Calculated properties

According to PBEsol on rescaled r2SCAN geometries, a freestanding (110) thin film (t = 2.27 nm) of WSi2 (#139) (10 atomic layers) has a Fermi-level DOS per atom of 0.315 states/(eV atom). At the RPBE on rescaled r2SCAN geometries level, a freestanding (111) thin film (t = 3.11 nm) of Ir (#225) (14 atomic layers) shows a Fermi-level DOS per atom of 1.08 states/(eV atom).